single K interstitial in H-free a-SiOC containing 9% C, charge q = +1, average of all cells
functional: RPA on r²SCAN's orbitals
remark: not checked against measurements; the glass is a bond-switching model; a lower path may be missing; from 1 of 3 cells
correction to the r2SCAN barrier for migrating 10 Å from the lowest-energy site: 0.03 eV

dehydrated amorphous SiO2 with strained, exposed Si sites and 1.4 free OH/nm², C atom (bonded to 3 H and N; one of 2 alike) of intact adsorbed 1,3-dimethylimidazol-2-ylidene, at a coverage of 0.69/nm²
functional: r²SCAN ΔSCF on r²SCAN+rVV10 geometries
remark: its lab check passed, but had no case like this; one small patch, and a learned potential made the glass; the surface is metastable, as it has a lower form
C 1s XPS binding energy referred to the vacuum level of the surface before adsorption and calibrated to a single measured peak: 292.31 eV

process HNO(g) + e⁻ → NO(g) + H⁺(g) + 2e⁻
functional: CCSD(T)//ωB97X-D3(BJ)
remark: not checked against measurements
Eth (thermochemical, 0 K): 15.60 eV

OH-terminated MgO(111) with a bridging OH density of 13.1 nm⁻², Cl atom (bonded to Hf; accepting an H bond from O; one of 4 alike) of intact adsorbed HfCl4, at a coverage of 1.09/nm²
functional: r²SCAN ΔSCF on r²SCAN+rVV10 geometries
remark: its lab check passed, but had no case like this
Cl 2p3/2 XPS binding energy referred to the vacuum level of the surface before adsorption and calibrated to a single measured peak: 200.68 eV

amorphous 2:1:3 indium-gallium-zinc oxide, Zn atom (neighbours O at 1.96, 1.97, 1.97 and 1.98 Å; nearest metal Zn at 2.72 Å), sample 1, generated by quenching, no defect introduced
functional: LAK ΔSCF on r²SCAN geometries
remark: not checked against measurements; a learned potential made the glass
ΔEB(Zn 2p) with respect to the pristine-film Zn average: 0.12 eV

missing oxygen atom in amorphous In-Ga-Zn oxide with In, Ga and Zn in the atomic ratio 1:3:6
functional: r²SCAN
remark: a learned potential made the glass; not checked against measurements
site-to-site spread (SD) of the lowest single-jump vacancy barrier, q = +2: 0.26 eV

hydroxylated (001) surface of monoclinic HfO2 with 7.6 bridging OH groups per nm², band of the bend of OH bonded to two Hf (the 2nd highest in wavenumber of 5 such; one mode per cell) at the reacting site after the step O-H* + HfCl4 → O-HfCl3* + HCl, cell covering 1.1 square nanometres
functional: rev-vdW-DF2
remark: not checked against measurements; the product may have lower forms
absolute IR intensity A per cell (E-field perpendicular to the surface): 0.7 km/mol

a (111) superlattice of perovskite SrTiO3 and CaTiO3, 2 and 2 cation planes in turn, stress-free, space group P1, pseudocubic axes a ≤ b ≤ c
functional: PBEsol on r²SCAN+rVV10 geometries
remark: not checked against measurements
average BEC of Sr along a: 2.47 e
average Born dynamical charge of Sr along b: 2.52 e
site-averaged BEC of Sr along c: 2.52 e
average BEC of Ca along a: 2.47 e
average Born dynamical charge of Ca along b: 2.50 e
site-averaged BEC of Ca along c: 2.49 e

Si-I, defect pair of a H interstitial and a substitutional C impurity (H_{i}–C_{Si}), charge +1, C3v symmetry, local vibrational mode: the 3rd highest of 4, 2-fold degenerate
functional: HSE06 at r²SCAN's lattice
ω_harm (64-site cell): 625 1/cm

hydroxylated bixbyite In2O3(111), with 3.4 bridging OH per nm², after replacing 0.6 OH per nm² by Cl, reaction OH(surface) + 1/2 Cl2(g) → Cl(surface) + 1/2 O2(g) + 1/2 H2(g), 1.78 nm² cell
functional: HSE06//r²SCAN+rVV10
remark: not checked against measurements
mean reaction energy between zero coverage and this coverage: 0.59 eV

Ti5Si3 in No. 193, Na interstitial (Na_{i})
functional: PBEsol on r²SCAN geometries
remark: not checked against measurements
heat of solution of Na from bulk sodium: 3.65 eV

elementary step CH3OH* → CH2OH* + H* over the silicon-terminated (021) facet of C49-phase TiSi2 (axis convention a < c < b)
functional: optB88-vdW//rev-vdW-DF2
remark: not checked against measurements
reaction energy E_rxn, non-interacting separate adsorbates: -0.57 eV

SiH2I adsorbed on Si-terminated ZrSi2(021) (axes c < a < b)
functional: RPBE//rev-vdW-DF2
remark: the same calculation in rev-vdW-DF2 missed its lab check
ΔE_form with SiH4, HI and H2 gases as the energy reference: -1.21 eV

α-AlF3(01-12) with one added AlF3 unit, ligand transfer F* + HCl → Cl* + HF, which hands Cl to the added Al atom (originally bonded to 5 F), 1.92 nm² cell
functional: ωB97M-V//r²SCAN+rVV10
remark: r2SCAN+rVV10 missed its lab check on barriers; a higher saddle may lie on the way; the barrier may be largely the molecule's release from another site
activation energy Ea, referenced to the adsorbed state: 1.60 eV
apparent activation barrier relative to the separated reactants: 0.69 eV
barrier for the reverse step, starting from the adsorbed products: 0.62 eV

monoclinic HfO2, space group P21/c, with Y on 6.25% and Nb on 6.25% of cation sites, 0 GPa, Hf28Y2Nb2O64 quasirandom supercell, single configuration
functional: r²SCAN+rVV10
mass density: 9.621 g/cc
ω_eff of the polar phonons: 339 1/cm

bare TiN(100) surface, bis(tert-butylimido)bis(dimethylamido)molybdenum adsorbed on a full inhibitor layer of butanal (bound by butanal → C4H7O* + ½ H2; 5.6 per nm²), cell footprint 1.78 nm²
functional: rev-vdW-DF2//r²SCAN+rVV10
remark: not checked against measurements; its electronic state is in doubt
molecular adsorption energy (negative if bound): -0.59 eV

gaseous OsO2Cl⁻, anion of: chlorodioxoosmium
functional: ωB97M-V//ωB97X-D3(BJ)
multiplicity of the most stable spin state: 1

adsorbed ZrCl4 on a hydroxylated wurtzite ZnO(10-10) slab with 3.0 terminal OH, 3.0 bridging OH and 3.0 H2O per square nanometre, non-dissociative adsorption, θ = 0.75 nm⁻²
functional: RPBE-D3//r²SCAN+rVV10
remark: not checked against measurements; a bond of the surface opens
electronic adsorption energy ΔE_ads, exothermic negative: -1.88 eV

Mo in No. 229, free-standing [111] NW (diameter 1.64 nm), periodic cell containing 37 atoms
functional: RPBE on rescaled r²SCAN geometries
remark: not checked against measurements
energy per atom relative to the bulk crystal at 0 K: 0.666 eV/atom
energy relative to bulk, normalised to the nominal surface area (T = 0 K): 2.76 J/m2

amorphous 5:1:3 indium-gallium-zinc oxide, O atom (bonded to 2 In and 1 Zn; 3.32 Å from the defect) at an O vacancy (charge +2; the missing O was bonded to 1 Ga and 2 Zn; nearest metals Zn at 2.4 Å, Ga at 2.5 Å, Zn at 2.7 Å, Zn at 3.0 Å and Zn at 3.4 Å)
functional: LAK on r²SCAN geometries
remark: such values missed their lab check; a learned potential made the glass; includes a lasting rearrangement of the glass
¹⁷O quadrupolar coupling constant C_Q: 5.16 MHz

He + Cu system (two neutral atoms in free space), μ < 0 if Cu is δ−, lowest-energy electronic solution found
functional: scalar-relativistic r²SCAN
dipole at 2 Å internuclear separation: -1.27 D
dipole at 2.2 Å internuclear separation: -0.97 D
dipole at 2.4 Å internuclear separation: -0.72 D
dipole at 2.6 Å internuclear separation: -0.52 D
dipole at 2.8 Å internuclear separation: -0.38 D

InGaZnO4 in the amorphous phase, O atom (bonded to 2 In and 2 Zn; 3.04 Å from the defect) at interstitial H (charge -1; as a hydroxyl; nearest metals Zn at 2.2 Å, Ga at 2.2 Å, Ga at 2.6 Å, Zn at 2.8 Å and In at 3.1 Å)
functional: LAK on r²SCAN geometries
remark: such values missed their lab check; a learned potential made the glass; metals trap two of the electrons, and in HSE06 such forms are almost never as stable as charge +1; includes a lasting rearrangement of the glass
¹⁷O quadrupolar coupling constant C_Q: 1.55 MHz

the gas-phase oxidative addition CuCl + SiH2Cl2 → CuH(SiHCl2)Cl
functional: r²SCAN-D4//ωB97X-D3(BJ)
remark: the same calculation in ωB97M-V missed its lab check on transition metals' reaction enthalpies; a species has a lower, rearranged form; the path may end in a higher isomer of the product; a species is a high-lying triplet, not what would really form
molar reaction enthalpy ΔrH at T = 298 K: 126.4 kJ mol⁻¹

Ga2O3 in the amorphous phase, O atom (bonded to 4 Ga; 3.18 Å from the defect) at interstitial H (charge -1; as H on metal; nearest metals Ga at 1.6 Å, Ga at 2.8 Å, Ga at 2.9 Å, Ga at 3.0 Å and Ga at 3.2 Å)
functional: r²SCAN
remark: not checked against measurements; a learned potential made the glass; usually not the lowest form at this charge; without the cell's charged background, about 0.2 eV higher per unit of positive charge; with the core hole its sign may differ
O 1s BE shift (initial state only) vs. mean O BE of the defect-free film: 0.23 eV
O 1s BE shift (initial state only, same atom, defective minus pristine): -0.30 eV